DFT results

Compound & Space group & Case & Method & Result & observed \\
\hline
Ti8BeCa7Te8O48 & P312 & - & HSEsol & net magnetic moment 0.0 μB/atom & - \\
(11-23) Al3CoZr2 surface & R-3m & - & DFT-r2SCAN & work function 4.0 eV & - \\
delta-Al3Pd2 & - & - & DFT-r2SCAN & density 6.14 g/cm³; energy above competing phases -43 meV/atom; cohesive energy 4.60 eV/atom; states at Fermi level 0.22 per eV per atom & density 6.132 g/cm³ (X-ray) \\
xenotime erbium orthophosphate & - & - & DFT-r2SCAN & density 6.24 g/cm³; energy above competing phases -183 meV/atom & - \\
HgZn2O3 & Fdd2 & interstitial He & DFT-r2SCAN & binding energy of one added He atom -1.25 eV; volume that one added He atom takes up 2.9 Å³; change of the cell's net moment with one He atom added 0.00 μB & - \\
(321) G-phase Al12Mn surface & - & - & DFT-r2SCAN & surface energy 1.3 J/m2 & - \\
Zr12Ca7BaO32 & Cm & - & DFT-r2SCAN & density 4.43 g/cm³; energy above competing phases 72 meV/atom; cohesive energy 6.94 eV/atom & - \\
PbIn2O5 & Cmcm & - & DFT-HSE06 & calculated least direct gap 1.73 eV; calculated band gap with spin-orbit coupling 1.56 eV & - \\
Fe4Pt5 & I4/mmm & - & DFT-r2SCAN & formation energy -0.2 eV/atom & - \\
Sn2InBr5 & I4/mcm & start: r²SCAN & GW (G0W0@r2SCAN) & calculated band gap 3.8 eV & - \\
(20-23) α-titanium surface & P6_3/mmc & - & r2SCAN+rVV10 & surface energy 2.4 J/m2 & Ti (P63/mmc): mean surface energy 1.7 J/m² \\
Hg2WO4 & C2/c & - & DFT-HSE06 & calculated least direct gap 2.94 eV; calculated band gap with spin-orbit coupling 2.79 eV & - \\
Cd2HgSe3 & Cc & Ag-for-Cd substitution (Ag_Cd) & the study of a defect (r2SCAN+rVV10, against HSE06's band edges) & defect's formation energy in mid-gap, under the growth that favours it 0.67 eV; defect's formation energy in mid-gap on its cheapest site, under the growth that favours it 0.67 eV & - \\
(010) Ga2Sr3As4 surface & C2/c & - & r2SCAN+rVV10 & surface energy 0.7 J/m2 & - \\
ZnAg2SiO4 & Pc & - & r2SCAN+rVV10 & net magnetic moment 0.0 μB/atom & - \\
(221) AlNi2Sc surface & Fm-3m & NSP calculation & DFT-r2SCAN & surface energy 1.9 J/m2 & - \\